Simulation summary

formula & space group & system & theory & remark & result \\
\hline
Ti2Fe2Rh2SiAl & P-4m2, #115 & - & PBEsol+SOC & - & DOS within ~0.2 eV of EF 0.568 states/eV per atom; maximum site-projected spin moment 0.492 μ_B; maximum on-site orbital magnetic moment (absolute value) 0.001 μ_B \\
Co2Pt3Ni2 & I4mm & +1.2% uniaxial strain along [110] & DFT-PBEsol & - & DOS within ~0.2 eV of EF 1.156 states/eV per atom; degree of spin polarisation around EF -59.60 %; maximum site-projected spin moment 1.935 μ_B; energy relative to the unstrained structure 1.243 meV atom⁻¹; uniaxial tensile stress (negative in compression) 2.652 GPa \\
Ni4Al & I4/m & - & AM05 & - & DOS within ~0.2 eV of EF 1.353 states/eV per atom \\
BaCu2Si & R3m & - & DFT-r2SCAN & - & DOS within ~0.2 eV of EF 0.486 states/eV per atom; mean carrier speed at the Fermi energy 4.691 10⁵ m/s \\
Ti4C5 & I4/m, #87 & fixed Ti4N5 cell & DFT-PBEsol & - & DOS within ~0.2 eV of EF 0.359 states/eV per atom \\
Nb3TaVN5 & Cm & +1% biaxial strain in the (001) plane & DFT-r2SCAN & doubtful: the average over energy may be far from the value at the Fermi level itself, and can even change the other way & DOS within ~0.2 eV of EF 0.098 states/eV per atom \\
L1₂-ordered Pt3Ag & - & uniaxial strain ε = +2.25% along [111] & DFT-r2SCAN & - & DOS within ~0.2 eV of EF 0.895 states/eV per atom; mean carrier speed at the Fermi energy 4.197 10⁵ m/s; energy relative to the unstrained structure 5.094 meV atom⁻¹; uniaxial tensile stress (negative in compression) 4.616 GPa \\
Sc2MnIr3 & P-3m1, #164 & - & SCAN & - & DOS within ~0.2 eV of EF 0.350 states/eV per atom; degree of spin polarisation around EF 44.80 %; maximum site-projected spin moment 3.995 μ_B \\
Ga5SiTe4 & I4/m, #87 & - & DFT-r2SCAN & - & DOS within ~0.2 eV of EF 0.260 states/eV per atom \\
BaRh3Sn2 & P6/mmm, #191 & (11-20) biaxial strain, ε = -2% & DFT-PBEsol & doubtful & DOS within ~0.2 eV of EF 0.329 states/eV per atom; energy relative to the unstrained structure 13.12 meV atom⁻¹ \\
Fe3IrN & Pm-3m, #221 & - & vdW-DF-C09 & - & DOS within ~0.2 eV of EF 1.058 states/eV per atom; degree of spin polarisation around EF -15.31 %; maximum site-projected spin moment 2.166 μ_B \\
WFe2Pt & I-4m2, #119 & - & HSEsol & - & DOS within ~0.2 eV of EF 0.385 states/eV per atom; degree of spin polarisation around EF -31.18 %; maximum site-projected spin moment 2.905 μ_B \\
Ru2NiCu5 & P3m1, #156 & - & DFT-r2SCAN & - & DOS within ~0.2 eV of EF 0.767 states/eV per atom \\
SrNbF6 & Fm-3m, #225 & -3.6% strain along [110], no Poisson relaxation & DFT-PBEsol & - & DOS within ~0.2 eV of EF 1.684 states/eV per atom; energy relative to the unstrained structure 8.024 meV atom⁻¹; uniaxial tensile stress (negative in compression) -3.101 GPa \\
SrMg2Hg2 & I4/mmm, #139 & (100) biaxial strain, ε = +0.8% & HISS & - & DOS within ~0.2 eV of EF 0.487 states/eV per atom \\
Hf2GaC & R3m, #160 & 6 GPa & r²SCAN+SOC & doubtful: the average over energy may be far from the value at the Fermi level itself, and can even change the other way & DOS within ~0.2 eV of EF 0.245 states/eV per atom \\